Simulation summary

calcite-type iron borate, Ni dopant on a Fe site (Ni_Fe), 1 in 8 | PBEsol+U (remark: doubtful: the moment doesn't fit the electron count, so bands are partly filled on this k-mesh) | net spin magnetization integrated over the cell: 2.82 μ_B | highest spin magnetic moment among all atomic sites: 4.259 μ_B